Calculated properties

gas-phase reaction PdBr2 → PdBr + Br by PBE0-D3(BJ) (remark: a ground state's spin is unsure) -> r(Pd-Br), leaving ligand, reactant geometry 2.295 Å, Wiberg-Mayer bond order to the leaving group (total) 0.84, relaxed force constant of the bond that breaks 219 N/m, Bader charge of the leaving ligand in the reactant -0.22 e, electronic dissociation energy to frozen fragments 203 kJ mol⁻¹